First-principles data

At the ωB97X-D3(BJ) level, gaseous MoF5(SMe)⁻ (doublet, anion of: pentafluoro(methanethiolato)molybdenum) shows a max. bond angle F-Mo-S of 179 °.